Compound  Space group  System  experiment  Functional  Remark  Result
bismuth tellurochloride  P63mc  -  -  r2SCAN+rVV10  -  lattice thermal conductivity along a at 300 K by the Boltzmann equation in r2SCAN 3.33 W/(m K); lattice thermal conductivity along b at 300 K by the Boltzmann equation in r2SCAN 3.33 W/(m K); lattice thermal conductivity along c at 300 K by the Boltzmann equation in r2SCAN 0.79 W/(m K); free path beyond which half of the heat is carried at 300 K by the Boltzmann equation in r2SCAN 24.8 nm; mean lattice thermal conductivity with one isotope of each element at 300 K by the Boltzmann equation in r2SCAN 2.50 W/(m K); share of the heat-carrying phonons' scattering that is by four-phonon collisions at 300 K by the Boltzmann equation in r2SCAN 13.2 %
CaHf3N4  P63/mmc  -  -  r2SCAN, from the Fermi surface  -  mean plasma frequency 4.64 eV
Zr3Al2O(100)  P4/mbm  -  -  r2SCAN  perhaps lowered by a distortion  surface energy 1.48 J/m2
Na4Ni3Sb2O10  C2/m  -  -  r2SCAN+U  -  shear modulus 63 GPa; Young's modulus 156 GPa
HfIr2  Cmmm  spin-orbit: if heavy  -  Ziman's formula (on r2SCAN's electron-phonon coupling, with PBEsol's spin-orbit correction)  -  rise of the phonon-limited resistivity with temperature at 300 K in r2SCAN, with any correction for spin-orbit coupling 0.353 % per K
ilmenite-type magnesium metagermanate  -  NM calculation  MgGeO3 (ilmenite, R-3): density 4.97 g/cm³  r2SCAN  -  density 4.96 g/cm³; cohesive energy 5.15 eV/atom
La3Mg4Si4  Immm  (114) surface  -  r2SCAN  -  surface energy 0.98 J/m2
Tb3Co2Zn3  Cmcm  -  -  r2SCAN  -  density 8.49 g/cm³; energy above competing phases 88 meV/atom; states at Fermi level 0.64 per eV per atom
SrCuTeF  P4/nmm  -  -  HSE06  -  formation energy -2.10 eV/atom
Hf3SnO8  P-1  (001) surface  -  r2SCAN  -  surface energy 1.47 J/m2
NeP2  P-3m1  -  -  r2SCAN+D4  -  theoretical band gap 2.09 eV
BaPd2S3  P21/m  -  -  DD-r2SCANH with spin-orbit coupling  -  theoretical band gap 1.62 eV
Ga2GeTe  I-42d  -  -  HSE06+D3  -  static dielectric constant 14.5
IrVO5  Pnma  -  -  r2SCAN+U  -  density 5.01 g/cm³; energy above competing phases 73 meV/atom
CrFe2As6  P2/m  -  -  r2SCAN  -  share of the positive part of the expansion at 300 K that modes with a negative Grüneisen parameter cancel, by r2SCAN 0.00 %; mean linear thermal expansion at 300 K in the full quasi-harmonic approximation by r2SCAN 11.7 10⁻⁶/K
Mg2Si2Sb3P  C2  -  -  r2SCAN  -  formation energy -0.20 eV/atom